| formula | space group | lab value | theory | result |
|---|---|---|---|---|
| Ni2SiO4 | Fd-3m | - | HSE06 | calculated smallest direct band-gap energy Eg,dir 4.98 eV |
| MnBr2 | R-3m | MnBr2 (CdI2 type, P-3m1): density = 4.385 g/cm³ (298 K, pycnometry in toluene); MnBr2 (P-3m1): cohesive energy = 3.09 eV per atom (heats of formation) | r2SCAN+rVV10 | mass density 4.48 g cm⁻³; cohesive energy 3.36 eV/atom |
| layered perovskite K₂MnF₄ | - | - | r2SCAN | volume 16.3 A^3/atom |
| HoPtSb | F-43m | - | r2SCAN | formation enthalpy -1.38 eV/atom |
| W₂HI₂Br₃ | No. 40 | - | r2SCAN+U+rVV10 | formation enthalpy -0.32 eV/atom |
| PbCeBr6 | P-31c | - | HSE06 | calculated smallest direct band-gap energy Eg,dir 1.84 eV |
| Cu2MnSn | Fm-3m | saturation moment per atom = 1.02 μB | r2SCAN+rVV10 | magnetization M 1.03 μB/atom |
| Hg₉Te₇ | No. 156 | - | r2SCAN | volume 34.6 A^3/atom |
| Ca(BH₄)₂ | No. 5 | - | r2SCAN | high-frequency dielectric constant ε∞ (r2SCAN) 2.75 |
| CsFeF₃ | No. 44 | CsFeF3 (6H hexagonal perovskite, P63/mmc): saturation moment per atom = 0.262 μB (4.2 K) | PBE | magnetization M 0.80 μB/atom |
| Ni₂ZrSn | No. 225 | - | PBE | magnetization M 0.00 μB/atom |
| La₂CoAlO₆ | No. 148 | - | r2SCAN+U | formation enthalpy -3.13 eV/atom |